Computed values

At the transition-state theory on r2SCAN+rVV10 (no better than guessing on published processes) level, the initial uptake of MoO2Cl2 after the inhibitor butylphosphonic acid (100 Pa; a layer with a one-molecule gap in each cell wherever it stays) on bare Mo(110) surface relative to amorphous TiO2 with 4.1 OH nm⁻² (precursor at 10 Pa) (remark: this method missed its lab check on sticking probabilities; first steps on ideal surfaces, not a film's selectivity; one patch of a glass that a learned potential made; this approach missed its lab check on selectivity) shows a log10 of the Mo(110)/TiO2 uptake rate ratio at 250 °C of 4.1.